Ag4AlGa3Se8 (space group C2) / SevenNet-l3i5 (machine-learned potential) / lowest optical phonon at the zone centre (negative if imaginary) 32.39 cm⁻¹
Sn2SeTe, sheet, on the lattice of Ge2SeTe / rev-vdW-DF2 / density of states within about 0.2 eV of the Fermi level 0.099 states/eV per atom